Calculated properties

| compound | space group | functional | result |
|---|---|---|---|
| CaAg2Ga6 | Immm, no. 71 | r²SCAN | D(EF) 0.37 per eV per atom |
| AcI3 | P63/m, no. 176 | r²SCAN + SOC | valence-band spin splitting 0.00 meV; linear-in-k valence-band spin-splitting parameter 0.00 eV Å; CB spin splitting 0.00 meV; k-linear conduction-band spin-splitting coefficient 0.00 eV Å |